crystal, system, functional, substitution energy [eV]
chalcopyrite CuGaS2, "P incorporated on the Ga sublattice (PGa), 1 in 8", DFT (PBEsol), 2.91